With r²SCAN, we obtain for Sr3PbSe4 in Pmmm, orthorhombic a lowest optical phonon frequency at Γ (imaginary shown as negative) of 23.29 1/cm, a relative permittivity εr (electronic contribution, averaged over directions) of 6.315 and a directionally averaged long-wavelength refractive index of 2.513. With rMS-RPBEl, we obtain for AgPdP in F-43m, cubic an atomic volume of 16.6 Å^3/atom. With PET-OMAD-S (machine-learned potential), we obtain for YIrAl4Si2 in P4/mmm, tetragonal an atomic volume of 17.5 Å^3/atom. Calculations on Sc6Ir3CuAg2 in Immm, orthorhombic with r²SCAN yield an average bond length from Ag to its 8 closest atoms of 2.856 angstrom. Calculations on KNa2Au3P2 in R-3m, rhombohedral (+4.5% shear strain between [1-100] and [0001]) with rev-vdW-DF2 yield a strain energy per atom of 1.929 meV atom⁻¹ and a shear stress of 0.761 GPa. Calculations on Ag2CdSiTe4 in I-42m, tetragonal with r²SCAN (remark: without LO-TO splitting) yield a highest Γ-point phonon frequency of 346 1/cm. With SevenNet-l3i5 (machine-learned potential), we obtain for Au2In2SnSb in R3m (remark: without LO-TO splitting) a highest Γ-point phonon frequency of 109 1/cm. With PET-OMat-S (machine-learned potential), we obtain for Mn2PtNi9 in P-3m1, trigonal a bulk modulus B0 of 188 GPa.